First-principles data

TaCoCuAl in P4mm, Au(Co) defect, 1 in 8 | PBEsol | DOS within ~0.4 eV of E_F 0.648 states/eV per atom
Ag3Cu2 in R-3m, Mg substituting for Ag (next to 12 Ag), 1 in 21 | SG4 | DOS within ~0.4 eV of E_F 0.295 states/eV per atom
Ca4GaP in P4/mmm, neutral P(i) defect, 24-atom cell | HSE06 | DOS within ~0.4 eV of E_F 0.277 states/eV per atom
Ca2Pt4SnSi3 in P-4m2, neutral Vac(Ca) defect, 30-atom cell | BLYP | DOS within ~0.4 eV of E_F 0.462 states/eV per atom